m-ZrO2, Ag-on-Zr substitution (AgZr), total magnetic moment 0 μB for q = -1 and 1 μB for q = -2
functional: HSE06 + one-dimensional multiphonon theory
remark: the host also self-traps holes; other routes probably dominate; such values missed their lab check badly, and real capture can be far faster
direct multiphonon hole capture cross-section at 300 K, charge state -2: 1.5e-16 cm²
direct multiphonon hole capture cross-section at 150 K, charge state -2: 9.5e-17 cm²
direct multiphonon hole capture cross-section at 450 K, charge state -2: 2.8e-16 cm²
direct multiphonon rate coefficient for hole capture at T = 300 K into the defect with initial charge q = -2: 9.6e-10 cm³/s
thermal activation energy of σ_p near 300 K, hole capture by the defect in charge state -2: 0.03 eV

monoclinic HfO2 in P21/c, Si-on-Hf substitution complexed with an O vacancy (SiHf–VO), O sublattice position coordinated by 3 Hf atoms, mean separation 2.08 Å, total spin magnetization 1 μB (charge state +1), 0 μB (charge state 0), metastable state of the 0 defect
functional: HSE06 + one-dimensional multiphonon theory
remark: one charge is never the lowest (negative U); near or past the s-wave limit, so it only shows fast capture; such values missed their lab check badly, and real capture can be far faster
electron-capture cross section of the +1 charge state at 300 K, direct multiphonon process: 8e-13 cm²
electron-capture cross section of the +1 charge state at 150 K, direct multiphonon process: 1.7e-12 cm²
electron-capture cross section of the +1 charge state at 450 K, direct multiphonon process: 4.8e-13 cm²
direct multiphonon electron capture coefficient at 300 K for the defect in charge state +1: 7.5e-06 cm³/s
local Arrhenius activation energy of the electron-capture cross-section σ_n at about 300 K, trap charge +1 before capture: -0.03 eV

zinc-blende SiGe, Sb-on-Si substitution complexed with a Si vacancy (SbSi–VSi), ordered alloy, total magnetic moment 1 μB for q = 0 and 2 μB for q = -1
functional: HSE06 + one-dimensional multiphonon theory
remark: the same atoms are lower as another defect; the spin is unsure; from an extrapolated curve; other routes probably dominate; such values missed their lab check badly, and real capture can be far faster
electron-capture cross section of the 0 charge state at 300 K, direct multiphonon process: 2.1e-22 cm²
electron-capture cross section of the 0 charge state at 450 K, direct multiphonon process: 2.2e-20 cm²
direct multiphonon electron capture coefficient at 300 K for the defect in charge state 0: 4.2e-15 cm³/s
local Arrhenius activation energy of the electron-capture cross-section σ_n at about 300 K, trap charge 0 before capture: 0.33 eV
direct multiphonon hole capture cross-section at 300 K, charge state -1: 2.7e-18 cm²
direct multiphonon hole capture cross-section at 150 K, charge state -1: 5.4e-22 cm²

alpha-Al2O3, C-on-O substitution (CO), total magnetic moment 0 μB for q = +4 and 1 μB for q = +3
functional: r²SCAN + one-dimensional multiphonon theory with HSE06 coupling
remark: it has rearranged away from the named sites; the same atoms are lower as another defect; an unsure charge correction; the repulsion is overstated; such values missed their lab check badly, and real capture can be far faster
direct multiphonon hole capture cross-section at 300 K, charge state +3: 2.6e-24 cm²